Relaxed structures from a DFT study of an adlayer of ZrCp on Al-terminated D023-ZrAl3(110)

They can include metastable forms and reference structures, such as a clean host or a free molecule. Learned potentials proposed many of the starting structures, and made any amorphous part.

A slab (Al110C50H50Zr40), relaxed in rev-vdW-DF2 with the first 80 atoms held:
250
Lattice="16.5987 0 0 -7.5872 14.7631 0 0 0 27.5" pbc="T T F"
Al 8.299 0 6
Al 15.389 0.738 6
Al 5.881 1.476 6
Al 12.971 2.215 6
Al 3.462 2.953 6
Al 10.552 3.691 6
Al 1.044 4.429 6
Al 8.134 5.167 6
Al -1.375 5.905 6
Al 5.715 6.643 6
Al -3.794 7.382 6
Al 3.296 8.12 6
Al 10.386 8.858 6
Al 0.878 9.596 6
Al 7.968 10.334 6
Al -1.541 11.072 6
Al 5.549 11.81 6
Al -3.959 12.549 6
Al 3.131 13.287 6
Al -6.378 14.025 6
Al 3.546 0.37 7.417
Zr 10.692 1.2 7.417
Zr 1.07 1.753 7.417
Al 8.216 2.583 7.417
Al -1.292 3.323 7.417
Zr 5.854 4.153 7.417
Zr 12.831 4.705 7.417
Al 3.379 5.535 7.417
Al 10.47 6.275 7.417
Zr 1.017 7.105 7.417
Zr 7.994 7.658 7.417
Al -1.458 8.488 7.417
Al 5.633 9.228 7.417
Zr -3.82 10.058 7.417
Zr 3.157 10.611 7.417
Al 10.303 11.441 7.417
Al 0.796 12.181 7.417
Zr 7.942 13.011 7.417
Zr -1.68 13.563 7.417
Al 5.466 14.393 7.417
Al 8.299 0 8.834
Al 15.389 0.738 8.834
Al 5.881 1.476 8.834
Al 12.971 2.215 8.834
Al 3.462 2.953 8.834
Al 10.552 3.691 8.834
Al 1.044 4.429 8.834
Al 8.134 5.167 8.834
Al -1.375 5.905 8.834
Al 5.715 6.643 8.834
Al -3.794 7.382 8.834
Al 3.296 8.12 8.834
Al 10.386 8.858 8.834
Al 0.878 9.596 8.834
Al 7.968 10.334 8.834
Al -1.541 11.072 8.834
Al 5.549 11.81 8.834
Al -3.959 12.549 8.834
Al 3.131 13.287 8.834
Al -6.378 14.025 8.834
Zr 3.488 0.276 10.25
Al 10.634 1.106 10.25
Al 1.127 1.846 10.25
Zr 8.273 2.676 10.25
Zr -1.349 3.229 10.25
Al 5.797 4.059 10.25
Al 12.889 4.799 10.25
Zr 3.436 5.629 10.25
Zr 10.413 6.182 10.25
Al 0.96 7.012 10.25
Al 8.051 7.752 10.25
Zr -1.401 8.582 10.25
Zr 5.576 9.134 10.25
Al -3.877 9.964 10.25
Al 3.214 10.704 10.25
Zr 10.36 11.534 10.25
Zr 0.738 12.087 10.25
Al 7.885 12.917 10.25
Al -1.623 13.657 10.25
Zr 5.523 14.487 10.25
Al 5.879 1.477 11.611
Al 3.464 2.947 11.61
Al 1.042 4.429 11.611
Al -1.373 5.9 11.609
Al -3.795 7.382 11.611
Al 10.388 8.852 11.609
Al 7.966 10.335 11.611
Al 5.551 11.805 11.61
Al 3.129 13.287 11.611
Al 0.714 14.758 11.609
Al 15.383 0.729 11.714
Al 12.963 2.205 11.718
Al 10.546 3.681 11.713
Al 8.126 5.158 11.717
Al 5.708 6.634 11.713
Al 3.289 8.11 11.717
Al 0.871 9.587 11.713
Al -1.549 11.063 11.717
Al -3.966 12.539 11.713
Al -6.386 14.016 11.717
Zr 1.062 1.742 13.041
Zr 12.823 4.694 13.04
Zr 7.986 7.647 13.04
Zr 3.149 10.6 13.04
Zr -1.688 13.553 13.039
Zr 10.655 1.163 13.109
Al 8.24 2.641 13.063
Zr 5.818 4.115 13.109
Al 3.403 5.593 13.065
Zr 0.981 7.068 13.109
Al -1.434 8.546 13.063
Zr -3.856 10.02 13.109
Al 10.327 11.499 13.064
Zr 7.906 12.973 13.109
Al 5.49 14.451 13.065
Al 3.513 0.321 13.35
Al -1.325 3.273 13.351
Al 10.437 6.226 13.35
Al 5.6 9.179 13.351
Al 0.762 12.132 13.35
Al 8.274 0.021 14.286
Al 5.918 1.493 14.293
Al 3.438 2.974 14.287
Al 1.081 4.446 14.295
Al -1.4 5.926 14.286
Al -3.756 7.398 14.294
Al 10.362 8.879 14.286
Al 8.006 10.351 14.294
Al 5.525 11.831 14.287
Al 3.168 13.304 14.295
Al 15.338 0.761 14.565
Al 12.989 2.178 14.578
Al 10.5 3.714 14.563
Al 8.153 5.132 14.577
Al 5.664 6.667 14.565
Al 3.316 8.083 14.577
Al 0.825 9.619 14.563
Al -1.522 11.037 14.577
Al -4.01 12.572 14.564
Al -6.357 13.99 14.577
Zr 8.263 2.579 15.872
Zr 3.426 5.531 15.875
Zr -1.412 8.483 15.872
Zr 10.351 11.437 15.873
Zr 5.513 14.388 15.875
H 0.744 2.225 16.209
H 12.497 5.176 16.202
H 7.651 8.139 16.214
H 2.842 11.076 16.195
H -2.03 14.045 16.211
H 2.61 0.397 16.834
H 14.365 3.351 16.827
H 9.527 6.315 16.817
H 4.698 9.245 16.835
H -0.15 12.223 16.808
Zr 11.334 2.312 16.925
Zr 6.503 5.266 16.925
Zr 1.663 8.219 16.924
Zr -3.175 11.171 16.925
Zr 8.591 14.122 16.924
C 0.715 1.563 17.072
C 12.47 4.516 17.066
C 7.631 7.474 17.075
C 2.807 10.418 17.06
C -2.048 13.379 17.071
H -2.09 5.62 17.247
H 9.673 8.575 17.247
H -0.009 14.48 17.245
H 2.76 2.669 17.257
H 4.848 11.525 17.257
C 1.711 0.602 17.413
C 13.466 3.556 17.406
C 8.631 6.514 17.403
C 3.798 9.456 17.41
C -1.045 12.42 17.396
C 7.723 0.749 17.529
H 5.661 1.594 17.471
C 2.898 3.703 17.538
H 0.83 4.534 17.473
C -1.947 6.653 17.53
H 12.587 7.492 17.47
C 9.816 9.607 17.531
H 7.752 10.448 17.473
C 4.985 12.559 17.538
H 2.916 13.388 17.471
C 6.725 1.739 17.644
C 1.893 4.687 17.648
C -2.947 7.641 17.644
C 8.816 10.595 17.645
C 3.979 13.543 17.647
C 8.973 1.299 17.934
C 4.142 4.265 17.943
C -0.699 7.207 17.935
C 11.064 10.16 17.936
C 6.229 13.122 17.943
C 12.195 0.021 18.046
C 7.365 2.975 18.044
C 2.523 5.929 18.046
C -2.312 8.879 18.044
C 9.453 11.832 18.046
C -0.266 1.562 18.091
H -1.131 2.211 18.125
C 11.492 4.517 18.088
H 10.627 5.166 18.121
C 6.659 7.466 18.102
H 5.795 8.116 18.146
C 1.823 10.427 18.077
H 0.96 11.079 18.103
C -3.016 13.371 18.101
H -3.88 14.021 18.147
H 9.832 0.674 18.178
H 5.006 3.649 18.196
H 0.162 6.586 18.181
H -4.673 9.539 18.182
H 7.093 12.507 18.196
C 8.758 2.66 18.294
C 3.916 5.625 18.301
C -0.918 8.568 18.295
C -5.752 11.521 18.297
C 6.001 14.482 18.301
H 11.689 0.818 18.631
C 13.096 2.98 18.647
H 6.867 3.772 18.635
C 8.269 5.928 18.641
H 2.018 6.726 18.632
H -2.813 9.676 18.633
C -1.404 11.834 18.635
H 8.953 12.629 18.635
C 1.337 0.024 18.651
C 3.42 8.888 18.651
H 14.273 0.364 18.833
H 9.446 3.296 18.835
H 4.601 6.269 18.834
H -0.231 9.206 18.832
H -5.066 12.159 18.835
C 0.108 0.594 19.068
C 11.867 3.551 19.065
C 7.041 6.494 19.07
C 2.191 9.465 19.061
C -2.631 12.399 19.067
H 13.644 2.228 19.205
H 8.821 5.172 19.19
H 3.964 8.137 19.216
H -0.849 11.079 19.182
H -5.704 14.033 19.208
H 16.191 0.373 20
H 11.353 3.331 19.999
H 6.532 6.267 20.005
H 1.672 9.251 19.993
H -3.137 12.171 20.004

A slab (Al110C50H50Zr40), relaxed in rev-vdW-DF2 with the first 80 atoms held:
250
Lattice="16.5987 0 0 -7.5872 14.7631 0 0 0 27.5" pbc="T T F"
Al 8.299 0 6
Al 15.389 0.738 6
Al 5.881 1.476 6
Al 12.971 2.215 6
Al 3.462 2.953 6
Al 10.552 3.691 6
Al 1.044 4.429 6
Al 8.134 5.167 6
Al -1.375 5.905 6
Al 5.715 6.643 6
Al -3.794 7.382 6
Al 3.296 8.12 6
Al 10.386 8.858 6
Al 0.878 9.596 6
Al 7.968 10.334 6
Al -1.541 11.072 6
Al 5.549 11.81 6
Al -3.959 12.549 6
Al 3.131 13.287 6
Al -6.378 14.025 6
Al 3.546 0.37 7.417
Zr 10.692 1.2 7.417
Zr 1.07 1.753 7.417
Al 8.216 2.583 7.417
Al -1.292 3.323 7.417
Zr 5.854 4.153 7.417
Zr 12.831 4.705 7.417
Al 3.379 5.535 7.417
Al 10.47 6.275 7.417
Zr 1.017 7.105 7.417
Zr 7.994 7.658 7.417
Al -1.458 8.488 7.417
Al 5.633 9.228 7.417
Zr -3.82 10.058 7.417
Zr 3.157 10.611 7.417
Al 10.303 11.441 7.417
Al 0.796 12.181 7.417
Zr 7.942 13.011 7.417
Zr -1.68 13.563 7.417
Al 5.466 14.393 7.417
Al 8.299 0 8.834
Al 15.389 0.738 8.834
Al 5.881 1.476 8.834
Al 12.971 2.215 8.834
Al 3.462 2.953 8.834
Al 10.552 3.691 8.834
Al 1.044 4.429 8.834
Al 8.134 5.167 8.834
Al -1.375 5.905 8.834
Al 5.715 6.643 8.834
Al -3.794 7.382 8.834
Al 3.296 8.12 8.834
Al 10.386 8.858 8.834
Al 0.878 9.596 8.834
Al 7.968 10.334 8.834
Al -1.541 11.072 8.834
Al 5.549 11.81 8.834
Al -3.959 12.549 8.834
Al 3.131 13.287 8.834
Al -6.378 14.025 8.834
Zr 3.488 0.276 10.25
Al 10.634 1.106 10.25
Al 1.127 1.846 10.25
Zr 8.273 2.676 10.25
Zr -1.349 3.229 10.25
Al 5.797 4.059 10.25
Al 12.889 4.799 10.25
Zr 3.436 5.629 10.25
Zr 10.413 6.182 10.25
Al 0.96 7.012 10.25
Al 8.051 7.752 10.25
Zr -1.401 8.582 10.25
Zr 5.576 9.134 10.25
Al -3.877 9.964 10.25
Al 3.214 10.704 10.25
Zr 10.36 11.534 10.25
Zr 0.738 12.087 10.25
Al 7.885 12.917 10.25
Al -1.623 13.657 10.25
Zr 5.523 14.487 10.25
Al 3.468 2.951 11.595
Al 1.034 4.431 11.602
Al -1.378 5.9 11.62
Al 12.797 7.372 11.618
Al 10.385 8.845 11.601
Al 7.965 10.334 11.611
Al 5.556 11.802 11.601
Al 3.135 13.29 11.607
Al 15.392 0.73 11.711
Al 5.875 1.475 11.678
Al 12.96 2.209 11.693
Al 10.532 3.681 11.732
Al 8.13 5.143 11.729
Al 5.713 6.63 11.69
Al 3.281 8.118 11.705
Al 0.861 9.591 11.72
Al -1.541 11.051 11.71
Al -3.979 12.55 11.719
Al -6.381 14.016 11.708
Al 0.719 14.759 11.674
Zr 1.088 1.74 13.032
Al 3.398 5.601 13.042
Zr 7.985 7.643 13.028
Zr 3.134 10.613 13.047
Al 10.323 11.473 13.028
Zr -1.694 13.526 13.045
Zr 10.68 1.163 13.108
Al 8.224 2.606 13.145
Zr 5.815 4.12 13.112
Zr 12.819 4.681 13.055
Zr 0.973 7.076 13.104
Al -1.452 8.515 13.06
Zr -3.838 10.046 13.091
Zr 7.935 12.966 13.109
Al 5.514 14.443 13.053
Al -1.291 3.29 13.315
Al 5.603 9.204 13.307
Al 3.529 0.321 13.364
Al 10.437 6.233 13.355
Al 0.773 12.152 13.386
Al 3.435 2.979 14.27
Al 1.104 4.443 14.282
Al -1.375 5.903 14.318
Al -3.757 7.415 14.31
Al 10.381 8.903 14.274
Al 7.951 10.338 14.303
Al 5.52 11.844 14.272
Al 3.2 13.303 14.297
Al 8.382 0.048 14.502
Al 5.893 1.538 14.501
Al 13.055 2.142 14.477
Al 5.646 6.688 14.479
Al 3.32 8.106 14.532
Al 15.41 0.767 14.568
Al 10.498 3.732 14.596
Al 8.148 5.138 14.593
Al 0.819 9.608 14.597
Al -1.565 11.023 14.601
Al -6.342 14.01 14.595
Al -3.975 12.549 14.666
Zr 3.447 5.568 15.84
Zr 10.132 11.454 15.802
H 8.051 8.061 15.853
Zr -1.355 8.309 15.879
Zr 5.576 14.411 15.86
Zr 8.291 2.681 16.037
H 13.03 5.08 16.027
Zr -1.438 13.814 15.979
H 0.762 2.245 16.315
H 4.494 9.658 16.521
H 2.369 11.291 16.502
H 2.652 0.382 16.838
C 7.796 7.587 16.795
Zr 11.587 2.364 16.869
H 14.653 3.121 16.855
C 12.885 4.474 16.917
Zr 6.449 5.539 16.931
Zr 1.754 8.175 16.898
Zr 8.604 14.175 16.983
H 2.759 2.662 17.077
H 9.512 6.207 17.105
H -0.589 10.998 17.105
H -3.225 11.482 17.137
C 0.772 1.57 17.168
C 2.568 10.523 17.248
H 4.752 11.587 17.227
H 9.771 8.601 17.301
C 3.702 9.661 17.268
C 1.768 0.585 17.442
C 13.767 3.463 17.384
C 2.943 3.672 17.409
H -1.632 5.547 17.397
H 5.94 8.664 17.364
H 0.902 4.568 17.544
C 8.596 6.641 17.494
C -1.063 11.884 17.521
C 4.96 12.606 17.511
H 2.947 13.578 17.466
C 1.981 4.678 17.643
C -1.659 6.6 17.642
H 12.762 7.136 17.557
C 6.702 7.939 17.62
C 9.896 9.643 17.556
H -4.504 9.785 17.617
C -2.462 12.133 17.554
C 4.02 13.651 17.634
C -2.809 7.43 17.741
H 7.801 10.396 17.71
H 5.089 3.498 17.832
C 4.227 4.155 17.769
H 11.072 5.387 17.816
C 11.142 10.268 17.785
C 8.868 10.595 17.757
C 11.857 4.641 17.873
C 6.241 13.078 17.916
C 12.319 0.084 18.025
C -0.522 7.375 18.041
H 8.3 0.228 18.057
C 8.23 1.302 18.13
H 6.04 1.727 18.062
C 7.061 2.09 18.131
C 2.675 5.877 18.056
C -5.679 11.609 18.139
C 9.495 11.853 18.088
H 7.074 12.406 18.12
C -0.401 12.972 18.149
C -0.158 1.558 18.234
C 9.362 2.169 18.194
C 7.447 3.475 18.184
C 4.094 5.517 18.192
C -2.381 8.704 18.227
C -2.664 13.379 18.204
H -1 2.228 18.341
C 8.87 3.504 18.306
H 0.668 13.034 18.341
C 6.119 14.455 18.266
H 9.474 4.385 18.444
H 0.411 6.914 18.389
C 3.613 8.853 18.428
C 1.792 10.24 18.393
H -4.914 12.324 18.403
H -3.609 13.887 18.372
C -1.001 8.658 18.456
H -2.994 9.559 18.481
H 11.865 0.883 18.641
H 10.32 1.832 18.638
C 13.279 3.017 18.641
C -1.404 13.886 18.582
H 6.795 4.246 18.665
H 2.239 6.637 18.723
H 4.321 8.09 18.725
H 0.897 10.774 18.687
H 9.005 12.647 18.686
C -6.15 14.746 18.68
H 4.78 6.05 18.846
C 8.009 6.447 18.774
C 6.837 7.234 18.847
H 14.404 0.272 18.857
C 12.092 3.735 18.941
H -0.427 9.445 18.923
C 2.419 9.19 19.119
H 6.345 0.022 19.163
C 0.237 0.558 19.164
H -5.595 13.97 19.196
H 13.719 2.259 19.282
H 8.378 5.806 19.571
H 6.196 7.32 19.723
H 11.494 3.63 19.844
H 16.353 0.32 20.11
H 2.076 8.766 20.061

A slab (Al110C50H50Zr40), relaxed in rev-vdW-DF2 with the first 80 atoms held:
250
Lattice="16.5987 0 0 -7.5872 14.7631 0 0 0 27.5" pbc="T T F"
Al 8.299 0 6
Al 15.389 0.738 6
Al 5.881 1.476 6
Al 12.971 2.215 6
Al 3.462 2.953 6
Al 10.552 3.691 6
Al 1.044 4.429 6
Al 8.134 5.167 6
Al -1.375 5.905 6
Al 5.715 6.643 6
Al -3.794 7.382 6
Al 3.296 8.12 6
Al 10.386 8.858 6
Al 0.878 9.596 6
Al 7.968 10.334 6
Al -1.541 11.072 6
Al 5.549 11.81 6
Al -3.959 12.549 6
Al 3.131 13.287 6
Al -6.378 14.025 6
Al 3.546 0.37 7.417
Zr 10.692 1.2 7.417
Zr 1.07 1.753 7.417
Al 8.216 2.583 7.417
Al -1.292 3.323 7.417
Zr 5.854 4.153 7.417
Zr 12.831 4.705 7.417
Al 3.379 5.535 7.417
Al 10.47 6.275 7.417
Zr 1.017 7.105 7.417
Zr 7.994 7.658 7.417
Al -1.458 8.488 7.417
Al 5.633 9.228 7.417
Zr -3.82 10.058 7.417
Zr 3.157 10.611 7.417
Al 10.303 11.441 7.417
Al 0.796 12.181 7.417
Zr 7.942 13.011 7.417
Zr -1.68 13.563 7.417
Al 5.466 14.393 7.417
Al 8.299 0 8.834
Al 15.389 0.738 8.834
Al 5.881 1.476 8.834
Al 12.971 2.215 8.834
Al 3.462 2.953 8.834
Al 10.552 3.691 8.834
Al 1.044 4.429 8.834
Al 8.134 5.167 8.834
Al -1.375 5.905 8.834
Al 5.715 6.643 8.834
Al -3.794 7.382 8.834
Al 3.296 8.12 8.834
Al 10.386 8.858 8.834
Al 0.878 9.596 8.834
Al 7.968 10.334 8.834
Al -1.541 11.072 8.834
Al 5.549 11.81 8.834
Al -3.959 12.549 8.834
Al 3.131 13.287 8.834
Al -6.378 14.025 8.834
Zr 3.488 0.276 10.25
Al 10.634 1.106 10.25
Al 1.127 1.846 10.25
Zr 8.273 2.676 10.25
Zr -1.349 3.229 10.25
Al 5.797 4.059 10.25
Al 12.889 4.799 10.25
Zr 3.436 5.629 10.25
Zr 10.413 6.182 10.25
Al 0.96 7.012 10.25
Al 8.051 7.752 10.25
Zr -1.401 8.582 10.25
Zr 5.576 9.134 10.25
Al -3.877 9.964 10.25
Al 3.214 10.704 10.25
Zr 10.36 11.534 10.25
Zr 0.738 12.087 10.25
Al 7.885 12.917 10.25
Al -1.623 13.657 10.25
Zr 5.523 14.487 10.25
Al 5.873 1.468 11.617
Al 3.461 2.941 11.603
Al 1.041 4.43 11.612
Al -1.369 5.899 11.603
Al -3.79 7.386 11.608
Al 5.554 11.81 11.599
Al 3.122 13.29 11.603
Al 0.709 14.758 11.621
Al 15.386 0.726 11.689
Al 12.955 2.215 11.705
Al 10.537 3.687 11.717
Al 8.134 5.148 11.71
Al 5.695 6.646 11.72
Al 3.292 8.112 11.706
Al 10.393 8.855 11.675
Al 0.88 9.589 11.708
Al 7.962 10.335 11.677
Al -1.552 11.069 11.693
Al -3.98 12.541 11.731
Al -6.383 14.003 11.728
Zr 1.06 1.741 13.028
Zr 12.808 4.711 13.045
Al 3.399 5.57 13.032
Zr 7.981 7.624 13.045
Zr 3.174 10.599 13.031
Al 5.483 14.461 13.045
Zr 10.646 1.175 13.105
Al 8.223 2.614 13.057
Zr 5.837 4.144 13.09
Zr 1.009 7.065 13.108
Al -1.413 8.541 13.054
Zr -3.834 10.025 13.109
Al 10.31 11.467 13.144
Zr 7.901 12.982 13.111
Zr -1.694 13.543 13.054
Al -1.32 3.304 13.306
Al 0.797 12.153 13.309
Al 3.514 0.335 13.35
Al 10.45 6.254 13.378
Al 5.617 9.183 13.366
Al 8.299 0 14.322
Al 5.922 1.516 14.307
Al 3.461 3.003 14.281
Al 1.03 4.439 14.306
Al -1.404 5.946 14.279
Al -3.724 7.402 14.3
Al 5.522 11.841 14.279
Al 3.192 13.306 14.284
Al 15.317 0.787 14.475
Al 12.994 2.207 14.533
Al 10.466 8.909 14.503
Al 7.98 10.405 14.502
Al -1.46 11.011 14.476
Al 10.494 3.713 14.589
Al 8.11 5.126 14.604
Al 3.333 8.102 14.585
Al 0.888 9.631 14.553
Al -4.016 12.599 14.589
Al -6.365 13.998 14.586
Al 5.698 6.645 14.666
H 1.167 2.15 15.815
Zr 3.208 5.557 15.812
Zr 5.537 14.435 15.848
Zr 8.332 2.416 15.875
Zr -1.351 8.524 15.864
Zr 8.226 7.922 15.978
Zr 10.384 11.549 16.035
H -1.555 14.028 16.029
H 2.963 11.08 16.21
H 14.181 3.805 16.475
H 12.045 5.426 16.464
C 0.904 1.685 16.759
H 4.78 9.184 16.841
H 0.134 12.088 16.76
Zr 11.442 2.311 16.902
Zr -2.914 11.268 16.869
C -1.657 13.405 16.913
Zr 8.547 14.416 16.927
Zr 1.691 8.311 16.97
H 2.606 0.291 17.079
H 9.066 5.113 17.113
H 6.429 5.609 17.149
C 2.931 10.435 17.084
C 13.393 3.805 17.226
C 12.256 4.664 17.214
H 4.855 11.556 17.17
H -0.941 2.788 17.315
H -2.196 5.734 17.296
C -0.74 12.401 17.327
H 2.804 2.736 17.377
C 3.892 9.436 17.42
H 0.414 14.445 17.44
C 1.695 0.739 17.467
C 8.595 6.002 17.528
H -3.971 7.75 17.513
C 5.039 12.576 17.471
H 5.835 1.325 17.571
C -0.186 2.059 17.58
C 2.939 3.782 17.608
C 7.196 6.256 17.563
C -1.97 6.755 17.558
H 2.999 13.473 17.572
C 8 0.738 17.669
H 5.139 3.899 17.711
H 0.851 4.56 17.712
C -2.896 7.814 17.671
C 4.077 13.587 17.675
C 6.871 1.598 17.751
C 4.189 4.399 17.84
C 1.919 4.749 17.772
C 6.324 13.071 17.815
C -0.679 7.218 17.937
H 7.183 12.414 17.914
C -2.649 13.536 17.91
H -3.443 14.274 17.902
C -2.165 9.01 18.029
C 12.357 0.036 18.053
C 9.154 1.489 18.057
C 2.556 6.009 18.08
H 0.148 6.541 18.143
H 10.379 9.102 18.058
C 10.318 10.177 18.132
C 1.979 10.498 18.13
H 8.131 10.618 18.053
C 9.154 10.973 18.128
C 7.332 2.872 18.205
C 3.976 5.752 18.156
C 9.262 7.09 18.151
C 7.001 7.504 18.211
C -5.144 11.034 18.202
H 1.156 11.196 18.188
C 9.552 12.355 18.179
C 6.189 14.443 18.2
H 10.332 7.151 18.339
C -0.778 8.604 18.258
C -5.624 12.373 18.308
H 10.081 1.012 18.393
C 8.711 2.794 18.439
C 13.322 3.011 18.397
H 6.744 3.751 18.433
C 11.498 4.393 18.373
H 4.743 6.466 18.416
H 6.058 8.015 18.384
H -5.016 13.249 18.457
C 8.263 8.008 18.584
H -2.599 9.818 18.647
H -4.186 10.69 18.639
C -1.173 11.922 18.591
H 11.923 0.81 18.71
H 14.037 2.254 18.693
H 10.605 4.928 18.674
H 2.071 6.815 18.67
C 3.521 8.9 18.679
H 8.91 13.136 18.661
H 14.465 0.234 18.833
C 1.109 0.568 18.751
C -0.053 1.369 18.817
H -0.066 9.185 18.832
H 9.305 3.571 18.897
C -2.363 12.609 18.948
C 12.136 3.352 19.101
C 2.331 9.532 19.113
H 4.042 8.13 19.239
H 8.428 8.91 19.161
H -0.694 11.161 19.2
H -6.114 14.698 19.556
H -0.69 1.474 19.693
H -2.924 12.478 19.872
H 11.809 2.938 20.053
H 1.826 9.35 20.06
